{"compound": "ordered Ga1.75Al0.25O3", "space_group": "No. 2", "method": "Boltzmann equation in r²SCAN", "ratio of the best direction's lattice thermal conductivity to the worst's at 300 K by the Boltzmann equation in r2SCAN": 1.52, "lattice thermal conductivity in its worst direction at 300 K by the Boltzmann equation in r2SCAN [W/(m K)]": 10.58, "mean width of the phonons, as a share of their frequency, at 300 K by the Boltzmann equation in r2SCAN [%]": 1.30, "mean lattice thermal conductivity at 300 K by the Boltzmann equation in r2SCAN [W/(m K)]": 13.21, "mean lattice thermal conductivity in r2SCAN at 300 K in grains of 20 nm [W/(m K)]": 3.9}
{"compound": "wurtzite BP", "method": "a photodiode's simulation (drift-diffusion, with HSE06's gap and carriers and r²SCAN+rVV10's spectrum)", "bandwidth-efficiency product [GHz]": 0.00}
{"compound": "SbSiSe", "space_group": "No. 52", "method": "HSE06+D3", "calculated band gap [eV]": 2.0}
{"compound": "RaCa2O3(0001)", "space_group": "No. 164", "method": "r2SCAN", "surface energy [J/m2]": 0.7}
{"compound": "DyTaO4", "space_group": "No. 2", "method": "r²SCAN, harmonic", "lowest optical phonon at Γ (negative if imaginary) by r2SCAN [cm⁻¹]": 56, "highest phonon at Γ without the LO shift by r2SCAN [cm⁻¹]": 869, "lowest phonon among the waves that double the cell (negative if imaginary) by r2SCAN [cm⁻¹]": 23, "most imaginary phonon (negative, or 0 if there is none) by r2SCAN [cm⁻¹]": 0, "top of the phonon spectrum by r2SCAN [cm⁻¹]": 871, "mean phonon frequency by r2SCAN [cm⁻¹]": 352}
{"compound": "Na3LiGa4Si8O24", "space_group": "No. 3", "method": "r²SCAN with independent particles and HSE06's gap, at 589 nm", "birefringence at 589 nm, if that lies below the direct gap": 0.009, "refractive index at 589 nm, if that lies below the direct gap": 1.67}
{"compound": "Sr2CuGa3(100)", "space_group": "No. 69", "method": "r2SCAN", "work function [eV]": 2.4}
{"compound": "SrYScTe4", "space_group": "No. 62", "method": "r²SCAN+rVV10", "shear modulus [GPa]": 24, "Young's modulus [GPa]": 61}
{"compound": "La3ZnSn2", "space_group": "No. 63", "method": "r²SCAN+rVV10", "formation energy [eV/atom]": -0.8}
{"compound": "beta-WB", "space_group": "No. 63", "method": "r²SCAN, with independent particles", "film's extinction coefficient k at 365 nm": 2.50, "film's refractive index n at 365 nm": 2.22}
{"compound": "ordered Mg0.8Zn0.2Se(11-20)", "space_group": "No. 160", "method": "r²SCAN+rVV10", "ionization energy [eV]": 6.2}
{"compound": "Ho4MgS7", "space_group": "No. 12", "method": "r²SCAN+rVV10", "shear modulus [GPa]": 39, "Young's modulus [GPa]": 100}
{"compound": "Os3Si7", "space_group": "Im-3m", "system": "(111) surface", "method": "r2SCAN", "work function [eV]": 4.9}
{"compound": "Sc4Pt3Ga", "space_group": "No. 166", "method": "r2SCAN", "net magnetic moment [μB/atom]": 0.0}
{"compound": "delta-Lu6UO12", "method": "r2SCAN", "free path beyond which half of the heat is carried at 300 K by the Boltzmann equation in r2SCAN [nm]": 51.0, "share of the heat-carrying phonons' scattering that is by four-phonon collisions at 300 K by the Boltzmann equation in r2SCAN [%]": 21.6}
{"compound": "Sc4GeS3", "space_group": "No. 65", "method": "r2SCAN", "density [g/cm³]": 3.89, "energy above competing phases [meV/atom]": 13, "states at Fermi level [per eV per atom]": 0.36}